First-principles data

Task: estimate the LC-ωPBE-D3(BJ)/SMD//B3LYP-D4 result for the wet-etch step in which aqueous OH⁻ breaks the Ga-As bond of the GaAs cluster model Ga(OH)₂(H₂O)-AsH₂ (reactants plus 3 explicit H2O, etchant conc. 1 M, hydrolysis route) (remark: this method missed its lab check; the change with temperature is unreliable; the metal has fewer neighbors than in many solids, so may react far more easily than its film; the metal may hold too few waters; ωB97M-V's barriers on metals are below measured ones).
Answer: base-10 logarithm of the per-bond Eyring rate in s⁻¹ at 80 °C and an etchant concentration of 1 mol L⁻¹ 0.2

Task: estimate the ωB97M-V/C-PCM//B3LYP-D4 result for the aqueous cleavage of the Si-N bond of Si(NH2)3-NH2 (a cluster model of silicon nitride) by NH2OH (by its O) (extra explicit waters: 3, etchant: 1 M, mechanism: associative) (remark: this method missed its lab check; the change with temperature is unreliable; ωB97M-V's Si-N barriers are far below those from measured etch rates).
Answer: base-10 logarithm of the per-bond Eyring rate in s⁻¹ at 80 °C and an etchant concentration of 1 mol L⁻¹ 0.1

Task: estimate the LC-ωPBE-D3(BJ)/SMD//B3LYP-D4 result for the cleavage of the Ge–H bond in the GeH(SiH₃)(OH)–H cluster model of SiGe by OH⁻ in aqueous solution (extra explicit waters: 3, etchant: 1 M, mechanism: associative) (remark: this method missed its lab check; the change with temperature is unreliable; rough, as its top isn't a saddle; ωB97M-V's barriers for Ge and SiGe are far above those from measured etch rates).
Answer: base-10 logarithm of the per-bond Eyring rate in s⁻¹ at 80 °C and an etchant concentration of 1 mol L⁻¹ -4.8

Task: estimate the ωB97M-V/C-PCM//B3LYP-D4 result for the cleavage of the Ge–O bond by H₃PO₄ in water for the Ge(OH)₃-OGeH₃ cluster model of GeO₂ (extra explicit waters: 3, etchant: 1 M, mechanism: associative) (remark: this method missed its lab check; the change with temperature is unreliable).
Answer: base-10 logarithm of the per-bond Eyring rate in s⁻¹ at 80 °C and an etchant concentration of 1 mol L⁻¹ 6.6 and base-10 logarithm of the per-bond Eyring rate in s⁻¹ at 160 °C and an etchant concentration of 1 mol L⁻¹ 5.5

Task: estimate the PBE0-D3(BJ)/SMD//B3LYP-D4 result for the aqueous reaction Hf(OH)₃-NH₂ + F⁻ (Hf–N cleavage, cluster model of an oxidized Hf nitride surface) (3 additional explicit H₂O, etchant at 1 mol L⁻¹, path starting with binding of the new group at the metal center) (remark: this method missed its lab check; the change with temperature is unreliable; the metal has fewer neighbors than in many solids, so may react far more easily than its film; the metal may hold too few waters; ωB97M-V's barriers on metals are below measured ones).
Answer: base-10 logarithm of the per-bond Eyring rate in s⁻¹ at 80 °C and an etchant concentration of 1 mol L⁻¹ 6.5

Q: What does LC-ωPBE-D3(BJ)/SMD//B3LYP-D4 give for the aqueous reaction between the HF₂⁻ anion and GeH₃-H that breaks the Ge–H bond (3 additional explicit water molecules, 1 M etchant, direct pathway without adduct formation) (remark: this method missed its lab check; the change with temperature is unreliable; ωB97M-V's barriers for Ge and SiGe are far above those from measured etch rates)?
A: The base-10 logarithm of the per-bond Eyring rate in s⁻¹ at 80 °C and an etchant concentration of 1 mol L⁻¹ is -8.1.

Task: estimate the PBE0-D3(BJ)/SMD//B3LYP-D4 result for the aqueous cleavage of the Si-O bond of Si(C3H7)(OH)2-OSiH3 (a cluster model of a low-k film or a silane's monolayer) by HF (extra explicit waters: 3, etchant: 1 M, mechanism: associative) (remark: this method missed its lab check; the change with temperature is unreliable).
Answer: base-10 logarithm of the per-bond Eyring rate in s⁻¹ at 80 °C and an etchant concentration of 1 mol L⁻¹ 1.3

Q: What does ωB97M-V/C-PCM//B3LYP-D4 give for the reaction Si(SiH₃)₂F-SiH₃ + OH⁻ (Si-Si cleavage, aqueous, Si cluster model) (extra explicit waters: 3, etchant: 1 M, mechanism: associative) (remark: this method missed its lab check; the change with temperature is unreliable; rough, as its top isn't a saddle)?
A: The base-10 logarithm of the per-bond Eyring rate in s⁻¹ at 80 °C and an etchant concentration of 1 mol L⁻¹ is 9.2.

Task: estimate the r2SCAN-D4/SMD//B3LYP-D4 result for the cleavage of the Ge–O bond by HCl in water for the GeF₃-OSiH₃ cluster model of oxidized SiGe (extra explicit H2O: 3, etchant: 1 mol/L, preassociated, mechanism: associative) (remark: this method missed its lab check; the change with temperature is unreliable).
Answer: per-bond log10 TST rate (rate in s⁻¹) for 1 M preassociated etchant at T = 80 °C 6.6

Q: What does LC-ωPBE-D3(BJ)/SMD//B3LYP-D4 give for Si(CH₃)₂F–OSiH₃ + H₃O⁺(aq) (Si–O acid hydrolysis, low-k OSG cluster model) (extra explicit waters: 3, etchant: 1 M, mechanism: associative) (remark: this method missed its lab check; the change with temperature is unreliable; probably too high, as the hydronium must stay beside the bond)?
A: The base-10 logarithm of the per-bond Eyring rate in s⁻¹ at 80 °C and an etchant concentration of 1 mol L⁻¹ is -3.5 and the base-10 logarithm of the per-bond Eyring rate in s⁻¹ at 160 °C and an etchant concentration of 1 mol L⁻¹ is -2.3.

Q: What does PBE0-D3(BJ)/SMD//B3LYP-D4 give for Si(OH)F₂-OSiH₃ + NH₄⁺/F⁻ (aqueous Si–O cleavage, SiO₂ cluster model) (extra explicit H2O: 3, etchant: 1 mol/L, preassociated, mechanism: associative) (remark: this method missed its lab check; the change with temperature is unreliable)?
A: The per-bond log10 TST rate (rate in s⁻¹) for 1 M preassociated etchant at T = 80 °C is 3.5.

Task: estimate the r2SCAN-D4/SMD//B3LYP-D4 result for the aqueous oxidation of the Si-Si bond of SiH3-SiH3 (a cluster model of silicon) by H2O2 (reactants plus 3 explicit H2O, etchant conc. 1 M, multistep oxidative route) (remark: this method missed its lab check; the change with temperature is unreliable).
Answer: base-10 logarithm of the per-bond Eyring rate in s⁻¹ at 80 °C and an etchant concentration of 1 mol L⁻¹ -1.9

Task: estimate the DLPNO-CCSD(T)/CBS//B3LYP-D4 plus ωB97M-V/SMD solvation result for the aqueous cleavage of the Si-O bond of SiF3-OSiH3 (a cluster model of SiO2) by HF with H3O⁺ (3 further explicit waters, etchant at 1 mol/L, its parts already together, associative path) (remark: this method missed its lab check; the change with temperature is unreliable).
Answer: per-bond log10 TST rate (rate in s⁻¹) for 1 M preassociated etchant at T = 80 °C 4.5

Q: What does LC-ωPBE-D3(BJ)/SMD//B3LYP-D4 give for the O–O-preserving pathway for Ti–N cleavage by H₂O₂(aq) in a Ti(OH)₃-NH₂ cluster representing the oxidized surface of titanium nitride (3 additional explicit H₂O, etchant at 1 mol L⁻¹, path starting with binding of the new group at the metal center) (remark: this method missed its lab check; the change with temperature is unreliable; the metal has fewer neighbors than in many solids, so may react far more easily than its film; the metal may hold too few waters; ωB97M-V's barriers on metals are below measured ones)?
A: The base-10 logarithm of the per-bond Eyring rate in s⁻¹ at 80 °C and an etchant concentration of 1 mol L⁻¹ is 5.1.

Q: What does r2SCAN-D4/SMD//B3LYP-D4 give for the aqueous cleavage of the Si-Cl bond of Si(SiH3)3-Cl (a cluster model of silicon after a halogen's etch) by water (3 further explicit waters, in pure water, associative path) (remark: this method missed its lab check; the change with temperature is unreliable)?
A: The log10 of the Eyring rate constant per bond (s⁻¹) in pure water at 80 °C is 7.7 and the log10 of the Eyring rate constant per bond (s⁻¹) in pure water at 160 °C is 7.2.

Task: estimate the LC-ωPBE-D3(BJ)/SMD//B3LYP-D4 result for P–O bond cleavage in PH(O)(OCH₂CH₃)-OCH₂CH₃ via acid hydrolysis with H₃O⁺ in water (extra explicit waters: 3, etchant: 1 M, mechanism: associative) (remark: this method missed its lab check; the change with temperature is unreliable; a lower path may exist; probably too high, as the hydronium must stay beside the bond).
Answer: base-10 logarithm of the per-bond Eyring rate in s⁻¹ at 80 °C and an etchant concentration of 1 mol L⁻¹ -7.2 and base-10 logarithm of the per-bond Eyring rate in s⁻¹ at 160 °C and an etchant concentration of 1 mol L⁻¹ -5.1